Calculated properties

Formula  Symmetry  Theory  Remark  Mean Fermi velocity [10⁵ m/s]
LaIn₃  Pm3̄m, cubic  AM05  doubtful  5.919